formula; space group; case; method; remark; result
amorphous InGaZnO4; -; "O atom (bonded to 1 In and 2 Ga; 2.63 Å from the defect) at interstitial H (charge -1; as H on metal; nearest metals Zn at 1.6 Å, Zn at 1.8 Å, Ga at 2.6 Å, Zn at 2.7 Å and In at 3.2 Å)"; HSE06 on r2SCAN geometries; "such values missed their lab check; a learned potential made the glass; usually not the lowest form at this charge"; ¹⁷O quadrupolar coupling constant C_Q 6.59 MHz
F_ad on Rh(111); -; -; detailed balance with unit sticking on rev-vdW-DF2; this method missed its lab check on binding energies; "log10 of the desorption rate constant in s⁻¹ at 200 °C -25.5; log10 of the desorption rate constant in s⁻¹ at 300 °C -18.5; log10 of the desorption rate constant in s⁻¹ at 400 °C -13.7"
antipolar orthorhombic (Pbca) Hf0.5Zr0.5O2 with Gd on 6.25% of the cation sites, Si on 3.12% of the cation sites and compensating vacancies on 1.56% of the O sites; -; stress-free, one quasi-random Zr15Hf14Gd2SiO63 cell; LDA; not checked against measurements; relative energy with respect to the ferroelectric Pca2_1 phase -6.8 meV per formula unit
Ni(cyclo[CCHCHCHCH])(NO)* → Ni(NO)* + cyclo[CCHCHCHCH]* on the Al/Ni-terminated NiAl(110) surface; -; -; r2SCAN+rVV10//rev-vdW-DF2; this method puts whole depositions too far uphill; reaction energy for separately adsorbed reactants and products 0.99 eV
methylated amorphous SiO2 (a model of SiOCH), with 2.8 Si-CH3 and 1.4 OH per nm²; -; (tert-butylimido)tris(dimethylamido)tantalum adsorbed, 1.45 nm² cell; r2SCAN+rVV10; "not checked against measurements; one patch of a glass that a learned potential made; the slab may have a lower form"; molecular adsorption energy, E(surface + molecule) − E(surface) − E(molecule) -1.10 eV
amorphous silicon oxyfluoride (SiOF) whose F atomic fraction is 7% (represented by Si36F8O68); -; one Cl2 molecule, activated complex at the bottleneck of one simulation box, ring composition Si11O11, nearest atom of the unperturbed glass 1.98 Å from the center, minimum guest–host separation r(Cl···F) = 2.76 Å; r2SCAN+rVV10; the glass is a bond-switching model; "total Bader charge of the molecule 0.03 e; bond distance within the molecule 1.974 angstrom; maximum host-atom displacement 1.64 angstrom; host strain energy 1.02 eV"
WSi2; I4/mmm; C11b structure, under a constant hydrostatic pressure of 4 GPa, in shear on (110) along [1-11], other stresses relaxed, stress and strain counted from the hydrostatic state; r²SCAN; -; lowest phonon frequency on a small supercell's q-grid at shear strain γ = 21% (zone-center acoustic modes omitted, negative for an unstable mode) 0.58 THz
elementary step CHCCH* + * → CHCC* + H* on Mo(111); -; -; optB88-vdW//rev-vdW-DF2; the same calculation in rev-vdW-DF2 missed its lab check; barrier height from the adsorbed reactant to the transition state 0.73 eV
3-layer stack of BN in Ab Bc Ab stacking; -; stacking listed bottom to top, anions in uppercase, symmetric dual-gate doping, electronic temperature 300 K, fixed atomic positions, step = top minus bottom vacuum potential, both extrapolated to the midplane between the outermost atoms; rev-vdW-DF2; the same calculation in r2SCAN+rVV10 missed its lab check; "potential step at a p-type carrier density of 3×10¹³ cm⁻² 0.0 mV; potential step at a p-type carrier density of 1×10¹³ cm⁻² 0.0 mV; potential step at a p-type carrier density of 0.3×10¹³ cm⁻² 0.0 mV; potential step ΔV at zero doping 0.0 mV"
CH3CHNCH3 adsorbed on Al/Sc-terminated Al3Sc(111); -; -; RPBE//rev-vdW-DF2; the same calculation in rev-vdW-DF2 missed its lab check on binding energies; "harmonic free energy of adsorption at 10 Pa and 200 °C 0.77 eV; harmonic free energy of adsorption at 10 Pa and 300 °C 1.06 eV; harmonic free energy of adsorption at 10 Pa and 400 °C 1.34 eV"
a free-standing (001) film of 12 cation layers cut from polar orthorhombic (Pca21) HfO2; -; polar axis c, with 1 × (F⁻ added on the positive face and O replaced by F on the negative face) per 26 Å² cell; r2SCAN+rVV10; not checked against measurements; "(d_1,2 − d_bulk)/d_bulk for cation planes numbered from the +P face -5.5 %; (d_2,3 − d_bulk)/d_bulk for cation planes numbered from the +P face -0.8 %; (d_3,4 − d_bulk)/d_bulk for cation planes numbered from the +P face -0.5 %; (d_4,5 − d_bulk)/d_bulk for cation planes numbered from the +P face -0.2 %; (d_5,6 − d_bulk)/d_bulk for cation planes numbered from the +P face -0.2 %; (d_6,7 − d_bulk)/d_bulk for cation planes numbered from the +P face -0.1 %"
diamond cubic Si; Fd-3m; interstitial Fe, charge 0, spin 1, about Td symmetry; PBEsol on HSE06 geometries; -; "net spin magnetization summed over all Fe sites 1.86 electrons; net spin magnetization summed over all Si sites 0.14 electrons"
fluorinated (0001)-oriented alpha-phase Al2O3, fluorine areal density 10.2×10¹⁴ cm⁻²; -; reaction Al* + 3 F* + 2 SiBr4(g) → Al vacancy + AlFBr2(g) + 2 SiFBr3(g) at a top Al atom (originally bonded to 3 F and 3 O), rebuilt surface, 1.37 nm² simulation cell; ωB97M-V//r2SCAN+rVV10; "r2SCAN+rVV10 missed its lab check on which materials etch; the starting site has a lower form; the surface has many rebuilt forms, and lower ones may exist"; ΔE_rxn per atom removed (overall reaction) 3.94 eV
a-ZrSiO4; -; reaction Zr-O + H2O → Zr-OH + H-O of one molecule with one Zr-O bond, for one representative 2.12 Å Zr–O bond, attacked Zr coordinated by 7 O, leaving O by 3 Zr, at 109° and 132° to the breaking bond; r2SCAN on r2SCAN+rVV10 geometries; "barely checked against measurements; a learned potential made the glass; other bonds change too; probably about 0.2 eV too low, to judge by coupled cluster on molecules; the search is unsure in glasses with a metal; the attacked bond doesn't fully break; includes a lasting rearrangement of the glass"; relative TS energy ΔETS (w.r.t. the gas-phase reactant and guest-free glass) 1.25 eV
CaSn; Cmcm, #63; at the r2SCAN equilibrium geometry, lattice constants ordered c < a < b; r2SCAN + Boltzmann transport with a constant mean free path; this method missed its lab check; "Hall carrier concentration nH at 295 K (from the magnitude of the mean RH) 0.848 ×10²² cm⁻³; Hall mobility at 295 K divided by the mean free path in nm 2.32 cm² V⁻¹ s⁻¹"
diffusion of O along the coincidence interface between Rh(111) and Ti-terminated TiN(111); -; near-coincidence 16:13 cell, rotated through 13.9°, TiN layer under -0.4% and -0.4% in-plane strain; GGA-PBEsol; "the same calculation in r2SCAN missed its lab check; an idealized interface"; solute segregation energy from the preferred site in bulk rhodium (negative for binding) -2.91 eV
gaseous SiF3(hfac); -; name: trifluoro(hexafluoroacetylacetonato)silane; ωB97X-D3(BJ); -; "F-Si-O bond angle (min.) 75 °; maximum bond angle θ(F-Si-O) 179 °; oxygen–silicon–oxygen angle 81 °"
amorphous W2N with one added Ti atom; -; atom relaxed after insertion at the largest voids, unweighted mean over sites; r²SCAN; a learned potential made the glass; "Bader charge of Ti at its equilibrium site 1.65 e; volume of the Bader basin of Ti at its resting site 8.7 Å^3; local magnetic moment of Ti in the relaxed position 0.0 μB; nearest-neighbor distance of Ti in the relaxed structure 1.98 angstrom"
bare TiN(100) versus amorphous SiO2 with 4.1 OH per nm²; -; initial uptake of (cyclopentadienyl)tris(dimethylamido)hafnium with no inhibitor, precursor at 10 Pa; transition-state theory on r2SCAN+rVV10 (no better than guessing on published processes); "this method missed its lab check on sticking probabilities; first steps on ideal surfaces, not a film's selectivity; one patch of a glass that a learned potential made; the slab has a lower form; this approach missed its lab check on selectivity; uptake on TiN(100) may be too high"; log10 of the uptake rate on TiN(100) over that on SiO2 at 150 °C 0.0
Ti3SiC2; P63/mmc, #194; W_Ti defect, most favorable crystallographically distinct site; optB86b-vdW on r2SCAN geometries; not checked against measurements; heat of solution of tungsten (references: bulk W and bulk Ti) 1.04 eV
gaseous Zn(NCO)2; -; name: bis(isocyanato)zinc; ωB97M-V//ωB97X-D3(BJ); -; "N 2p character of the orbital vacated on vertical ionization 58 %; O 2p character of the orbital vacated on vertical ionization 35 %; root-mean-square (RMS) radius of the orbital from which the electron is removed in vertical ionization 2.9 angstrom"
gaseous Si(NEtMe)(OMe)3; -; name: (ethylmethylamino)trimethoxysilane; ωB97M-V without VV10//ωB97X-D3(BJ); -; electric dipole moment 0.87 D
β-SiC; -; nearest-neighbor N_C–V_C pair, 3C polytype, charge 0, spin 1/2, about Cs symmetry, nucleus: Si with 2 C at 2.01 to 2.02 Å and 3 Si at 2.37 to 2.64 Å, 2.63 Å from the atom with the most spin; PBEsol on HSE06 geometries; -; Voronoi spin population of the atom 0.102 electrons
amorphous Ga-Zn oxide (Ga:Zn = 5:1); -; "Ga atom (neighbours O at 1.83, 1.86, 1.87, 1.94 and 2.13 Å; nearest metal Ga at 2.91 Å; 5.11 Å from the defect) at an O vacancy (charge +1; the missing O was bonded to 3 Ga; nearest metals Ga at 1.9 Å, Ga at 2.1 Å, Ga at 2.4 Å, Ga at 2.4 Å and Ga at 3.2 Å)"; r²SCAN; "a learned potential made the glass; this form is never the stable one in HSE06"; "s-like net spin within the atom's PAW radius 0.002 electrons; atomic p spin population (PAW sphere) 0.001 electrons; on-site d spin population (PAW sphere) 0.001 electrons"